| Compound | Symmetry | System | Theory | Volume [Å^3/atom] |
|---|---|---|---|---|
| Ni$_{2}$AgCu$_{5}$ | C2/m, No. 12 | +2% biaxial strain in the (010) plane | PET-OMat-S (machine-learned potential) | 12.6 |